{"compound": "C4H10BrNO", "space_group": "P21/c, no. 14", "method": "r2SCAN+rVV10", "VB1–VB2 splitting [eV]": 0.00}
{"compound": "CH6LiN5O5", "space_group": "P21/c, no. 14", "method": "r2SCAN+rVV10", "VB1–VB2 splitting [eV]": 0.00}
{"compound": "Zn2SnSiN4", "space_group": "Pmn21, no. 31", "method": "DFT (r2SCAN)", "VB1–VB2 splitting [eV]": 0.06}
{"compound": "ZnPtTeO6", "space_group": "P42nm, no. 102", "method": "DFT (r2SCAN)", "VB1–VB2 splitting [eV]": 0.00}
{"compound": "C8H10O3", "space_group": "P21, no. 4", "method": "r2SCAN+rVV10", "VB1–VB2 splitting [eV]": 0.13}
{"compound": "RbAgTmCl5", "space_group": "C2/c", "method": "r2SCAN+rVV10", "VB1–VB2 splitting [eV]": 0.10}
{"compound": "La5Y3O12", "space_group": "I212121, no. 24", "method": "DFT (r2SCAN)", "VB1–VB2 splitting [eV]": 0.05}
{"compound": "Ge2P2S6", "space_group": "P21/c, no. 14", "method": "DFT (r2SCAN)", "VB1–VB2 splitting [eV]": 0.17}
{"compound": "CaAl2SiO6", "space_group": "P21/c", "method": "DFT (r2SCAN)", "VB1–VB2 splitting [eV]": 0.10}
{"compound": "C14H10N2Se", "space_group": "C2/c, no. 15", "method": "r2SCAN+rVV10", "VB1–VB2 splitting [eV]": 0.00}
{"compound": "Cs2YAcS4", "space_group": "P2/m", "method": "r2SCAN+rVV10", "VB1–VB2 splitting [eV]": 0.00}
{"compound": "SrBi2F8", "space_group": "C2/m, no. 12", "method": "DFT (r2SCAN)", "VB1–VB2 splitting [eV]": 0.27}
{"compound": "Sr2ZnS3", "space_group": "Pnma, no. 62", "method": "DFT (r2SCAN)", "VB1–VB2 splitting [eV]": 0.00}
{"compound": "Cs2RhBr5", "space_group": "I4mm", "method": "r2SCAN+rVV10", "VB1–VB2 splitting [eV]": 0.00}
{"compound": "PbAcO2Cl", "space_group": "I4mm", "method": "r2SCAN+rVV10", "VB1–VB2 splitting [eV]": 0.85}
{"compound": "Sc3SeBr7", "space_group": "P3m1, no. 156", "method": "r2SCAN+rVV10", "VB1–VB2 splitting [eV]": 0.05}